First-principles data

An O atom (in OH; bonded to H, and to 3 Ru of the surface) of reacted MeSO3H (split into CH3O2S (on Ru) and OH (on Ru)) on adsorbate-free Ru(0001) (0.99 nm⁻² coverage) was studied in r2SCAN ΔSCF on r2SCAN+rVV10 geometries (remark: its lab check passed, but had no case like this; other products may be lower), where its core-level O 1s binding energy (from the Fermi level, calibrated to one measured line) equals 531.40 eV.

A surface O atom (bonded to 3 Ir, and to Al of the adsorbate; 0.1 Å above the adsorbate-free surface's top heavy atom) beside intact adsorbed AlCl3 on Ir(111) slab with a p(2×2) array of O adatoms in threefold fcc positions (¼ monolayer) (0.98 nm⁻² coverage) was studied in RPBE ΔSCF on r2SCAN+rVV10 geometries (remark: its lab check passed, but had no case like this), where its core-level O 1s binding energy (from the Fermi level, calibrated to one measured line) equals 530.63 eV.

An O atom (bonded to C, and to Al of the surface) of intact adsorbed butanal on amorphous Al2O3 with a surface OH density of 7.2 nm⁻² (0.90 nm⁻² coverage) was studied in PBEsol ΔSCF on r2SCAN+rVV10 geometries (remark: one small patch, and a learned potential made the glass; the surface is metastable, as it has a lower form; less sure, as electrons probably drifted into a level that the hole pulls down), where its core-level O 1s binding energy (from the vacuum level of the adsorbate-free surface, calibrated to one measured line) equals 538.67 eV and its core-level O 1s binding-energy shift (relative to the substrate's own line) equals 2.63 eV.

An O atom (in C5CrO5; bonded to C, and to Si of the surface) of reacted Cr(CO)6 (split into C5CrO5 (on Ni and Si) and CO (on Ni)) on clean NiSi(010) surface (indexed in Pnma with b as the shortest axis) (0.89 nm⁻² coverage) was studied in r2SCAN ΔSCF on r2SCAN+rVV10 geometries (remark: its lab check passed, but had no case like this; the thin slab distorts; the surface is metastable, as it has a lower form; other products may be lower), where its core-level O 1s binding energy (from the Fermi level, calibrated to one measured line) equals 533.27 eV.

A surface O atom (bonded to 2 Si, and to Al of the adsorbate; 2.8 Å below the adsorbate-free surface's top heavy atom) beside the adsorbed product of the step O-H* + (O)2AlCl* → (O)3Al* + HCl (earlier: AlCl3 monomer binds at O-H and loses Cl as HCl, then the grafted group loses Cl as HCl to another O-H) on amorphous SiO2 with a surface OH density of 4.1 nm⁻² (0.69 nm⁻² coverage) was studied in PBEsol ΔSCF on r2SCAN+rVV10 geometries (remark: its lab check passed, but had no case like this; one small patch, and a learned potential made the glass; the surface is metastable, as it has a lower form; the product may have lower forms), where its core-level O 1s binding energy (from the vacuum level of the adsorbate-free surface, calibrated to one measured line) equals 538.77 eV and its core-level O 1s binding-energy shift (relative to the substrate's own line) equals 0.60 eV.

A surface O atom (bonded to 3 Ti, and to Ga of the adsorbate; level with the adsorbate-free surface's top heavy atom) beside intact adsorbed GaMe3 on TiN(111), with a full layer of O in the places of the next N, and H on one O in three (coverage 1.08 per nm²) was studied in PBEsol ΔSCF on r2SCAN+rVV10 geometries (remark: its lab check passed, but had no case like this; an idealized termination), where its core-level O 1s binding energy (from the Fermi level, calibrated to one measured line) equals 530.69 eV.

An O atom (bonded to C, and to 2 Mo of the surface) of intact adsorbed CO2 on 0.5 ML O(3-fold hollow)/Mo(110)-(2×1) (0.89 nm⁻² coverage) was studied in RPBE ΔSCF on r2SCAN+rVV10 geometries, where its core-level O 1s binding energy (from the Fermi level, calibrated to one measured line) equals 531.17 eV.

An O atom (in ClMoO2; bonded to Mo, and to Hf of the surface) of the adsorbed product of the step O-H* + MoO2Cl2 → O-MoO2Cl* + HCl on hydroxylated monoclinic HfO2(001) surface (7.6 bridging OH/nm²) (0.95 nm⁻² coverage) was studied in PBEsol ΔSCF on r2SCAN+rVV10 geometries (remark: its lab check passed, but had no case like this; the product may have lower forms), where its core-level O 1s binding energy (from the vacuum level of the adsorbate-free surface, calibrated to one measured line) equals 536.10 eV and its core-level O 1s binding-energy shift (relative to the substrate's own line) equals 0.70 eV.

Within PBEsol ΔSCF on r2SCAN geometries, an O atom (bonded to 1 Ti at 1.77 Å and 1 Zr at 2.01 Å with an angle of 137°; 2.0 Å into the amorphous ZrO2 from the electrode's outer plane) in a stack of amorphous ZrO2 film with TiN(001) top and bottom electrodes and 5.2 × 10¹⁴ cm⁻² of extra oxygen (remark: atoms' shifts narrowly missed their lab check; one small model of the interface; the oxide's binding energies are probably too high) is found to have a core-level O 1s binding energy (from the Fermi level, calibrated to one measured line) of 529.81 eV.

Within LAK ΔSCF on r2SCAN geometries, the mean line of the regular O atoms 3 to 5.5 Å from the metal in the amorphous HfO2 in a stack of junction of amorphous HfO2 and amorphous SiO2 between TiN(001) slabs with its oxygen content raised by 1.7 atoms per square nanometer (remark: one small model of the interface; the oxide's binding energies are probably too high) is found to have a core-level O 1s binding energy (from the Fermi level, calibrated to one measured line) of 531.40 eV.

The mean line of the regular O atoms 3 to 5.5 Å from the metal in the monoclinic HfO2(010) in a stack of TiN(001)/m-HfO2(010)/TiN(001) stack with 3.7 extra O atoms per nm² was studied in PBEsol ΔSCF on r2SCAN geometries (remark: one small model of the interface; the oxide's binding energies are probably too high), where its core-level O 1s binding energy (from the Fermi level, calibrated to one measured line) equals 530.91 eV.

Within r2SCAN ΔSCF on r2SCAN+rVV10 geometries, a surface O atom (bonded to 4 Mg, and to Al of the adsorbate; 0.4 Å above the adsorbate-free surface's top heavy atom) beside intact adsorbed AlCl3 on bare, unpassivated (100) MgO (0.71 nm⁻² coverage) (remark: its lab check passed, but had no case like this) is found to have a core-level O 1s binding energy (from the vacuum level of the adsorbate-free surface, calibrated to one measured line) of 535.24 eV, a core-level O 1s binding-energy shift (relative to the substrate's own line) of 1.37 eV, an initial-state part of the O 1s shift (relative to the substrate's own line) of 1.48 eV and a final-state (screening) part of the O 1s shift (relative to the substrate's own line) of -0.11 eV.

Within r2SCAN ΔSCF on r2SCAN+rVV10 geometries, a surface O atom (bonded to Ga and In; level with the surface's top heavy atom; one of 2 alike) of clean surface of InGaZnO4 in the amorphous phase (remark: its lab check passed, but had no case like this; one small patch, and a learned potential made the glass) is found to have a core-level O 1s binding energy (from the vacuum level, calibrated to one measured line) of 535.19 eV, a core-level O 1s binding-energy shift (relative to the substrate's own line) of -0.85 eV, an initial-state part of the O 1s shift (relative to the substrate's own line) of -0.94 eV and a final-state (screening) part of the O 1s shift (relative to the substrate's own line) of 0.09 eV.

A surface O atom (bonded to H and Si, and to Hf of the adsorbate; level with the adsorbate-free surface's top heavy atom) beside the adsorbed product of the step O-H* + HfCl4 → O-HfCl3* + HCl on Si(100)-(2×1):H,OH with one of each on every dimer and all OH along the same edge of the row (0.85 nm⁻² coverage) was studied in HSE06 ΔSCF on r2SCAN+rVV10 geometries (remark: its lab check passed, but had no case like this; the product may have lower forms), where its core-level O 1s binding energy (from the vacuum level of the adsorbate-free surface, calibrated to one measured line) equals 537.29 eV.

An O atom (bonded to 2 Hf at 1.99 Å with an angle of 109°; 2.0 Å from the defect's centre; 1.8 Å into the monoclinic HfO2(010) from the electrode's outer plane) at a W vacancy (in the electrode's outer plane) in a stack of W(110)/m-HfO2(010)/W(110) MIM structure with 5.6 added oxygen atoms per nm² was studied in LAK ΔSCF on r2SCAN geometries (remark: atoms' shifts narrowly missed their lab check; one small model of the interface; the oxide's binding energies are probably too high), where its core-level O 1s binding energy (from the Fermi level, calibrated to one measured line) equals 530.23 eV.

A surface O atom (bonded to H and Zn, and to Al of the adsorbate; donating an H bond to O; 0.6 Å above the adsorbate-free surface's top heavy atom; one of 2 alike) beside reacted AlMe2Cl (split into C2H6Al (on O) and Cl (on Zn)) on ZnO(0001) (wurtzite, hydroxylated, 5.6 bridging OH/nm²) (0.92 nm⁻² coverage) was studied in HSE06 ΔSCF on r2SCAN+rVV10 geometries (remark: its lab check passed, but had no case like this; the slab has an unscreened polarization field; the slab's own field lowers the top's lines by roughly 0.2 eV against the substrate's; other products may be lower), where its core-level O 1s binding energy (from the vacuum level of the adsorbate-free surface, calibrated to one measured line) equals 534.45 eV and its core-level O 1s binding-energy shift (relative to the substrate's own line) equals 1.34 eV.

Within HSE06 ΔSCF on r2SCAN+rVV10 geometries, a surface O atom (bonded to 2 Zr; accepting an H bond from N; 0.4 Å below the adsorbate-free surface's top heavy atom) beside reacted Hf(NEtMe)4 (turned into C12H33HfN4 (with H from the slab, on O and Zr)) on hydroxylated monoclinic ZrO2(-111), with 4.5 bridging OH per nm² (coverage 0.75 per nm²) (remark: its lab check passed, but had no case like this; other products may be lower) is found to have a core-level O 1s binding energy (from the vacuum level of the adsorbate-free surface, calibrated to one measured line) of 533.63 eV and a core-level O 1s binding-energy shift (relative to the substrate's own line) of -1.01 eV.

Within r2SCAN ΔSCF on r2SCAN+rVV10 geometries, an O atom (in OH; bonded to H, and to 3 Ta of the surface) of reacted H2O (split into OH (on Ta) and H (on Ta)) on adsorbate-free Ta(110) (0.81 nm⁻² coverage) (remark: other products may be lower) is found to have a core-level O 1s binding energy (from the Fermi level, calibrated to one measured line) of 532.75 eV.

An O atom (in MoO2; bonded to Mo, and to Cu of the surface) of the adsorbed product of the step MoO2Cl* → MoO2* + Cl* (earlier: MoO2Cl2 dissociates at its bond to Cl) on bare Cu(111) (coverage 1.14 per nm²) was studied in r2SCAN ΔSCF on r2SCAN+rVV10 geometries (remark: its lab check passed, but had no case like this; the product may have lower forms), where its core-level O 1s binding energy (from the Fermi level, calibrated to one measured line) equals 529.45 eV.

Within RPBE ΔSCF on r2SCAN+rVV10 geometries, an O atom (bonded to C and In) of gaseous isopropoxodimethylindium (InMe2(OiPr)) (isolated molecule) (remark: its lab check passed, but lacked some of these elements) is found to have a core-level O 1s binding energy (from the vacuum level, calibrated to one measured line) of 535.69 eV and a core-level O 1s binding-energy shift (relative to O bonded to 2 H in gaseous H2O) of -4.21 eV.

An O atom (bonded to C, and to In of the surface) of intact adsorbed acetic acid on bare, unpassivated (110) InP (0.68 nm⁻² coverage) was studied in HSE06 ΔSCF on r2SCAN+rVV10 geometries (remark: its lab check passed, but had no case like this; less sure, as electrons probably drifted into a level that the hole pulls down), where its core-level O 1s binding energy (from the vacuum level of the adsorbate-free surface, calibrated to one measured line) equals 537.57 eV.

An O atom (bonded to H and N) of gaseous nitric acid (HNO3) (isolated-molecule calculation) was studied in PBEsol ΔSCF on r2SCAN+rVV10 geometries, where its core-level O 1s binding energy (from the vacuum level, calibrated to one measured line) equals 541.12 eV and its core-level O 1s binding-energy shift (relative to O bonded to 2 H in gaseous H2O) equals 1.22 eV.

Within r2SCAN ΔSCF on r2SCAN+rVV10 geometries, a surface O atom (bonded to H and Al, and to Mo of the adsorbate; level with the adsorbate-free surface's top heavy atom) beside the adsorbed product of the step O-H* + MoO2Cl2 → O-MoO2Cl* + HCl on AlN(10-10), with one OH on each top Al and one H on each top N (coverage 1.08 per nm²) (remark: its lab check passed, but had no case like this; the surface is metastable, as it has a lower form; the product may have lower forms) is found to have a core-level O 1s binding energy (from the vacuum level of the adsorbate-free surface, calibrated to one measured line) of 536.67 eV.

Within HSE06 ΔSCF on r2SCAN+rVV10 geometries, an O atom (in C2H2F3O2; bonded to H and C) of reacted CF3COOH (turned into C2H2F3O2 (with H from the slab, on Si)) on Si0.5Ge0.5(100)-(2×1), with one H on each dimer atom (coverage 0.82 per nm²) (remark: one random arrangement of the alloy; other products may be lower) is found to have a core-level O 1s binding energy (from the vacuum level of the adsorbate-free surface, calibrated to one measured line) of 538.02 eV.

Within r2SCAN ΔSCF on r2SCAN+rVV10 geometries, an O atom (bonded to C and Si) of intact adsorbed Si(OEt)4 on bare, unpassivated (110) RuAl (1.00 nm⁻² coverage) (remark: its lab check passed, but had no case like this; at best metastable, as a reacted form is lower) is found to have a core-level O 1s binding energy (from the Fermi level, calibrated to one measured line) of 531.76 eV.

Within LAK ΔSCF on r2SCAN geometries, an O atom (bonded to 2 Al at 1.73 to 1.75 Å with an angle of 145°; 4.1 Å into the amorphous Al2O3 from the electrode's outer plane) in a stack of amorphous Al2O3 film with TiN(001) top and bottom electrodes and 5.2 × 10¹⁴ cm⁻² of extra oxygen (remark: atoms' shifts narrowly missed their lab check; one small model of the interface; the stack has a lower, rebuilt form; the oxide's binding energies are probably too high) is found to have a core-level O 1s binding energy (from the Fermi level, calibrated to one measured line) of 529.68 eV.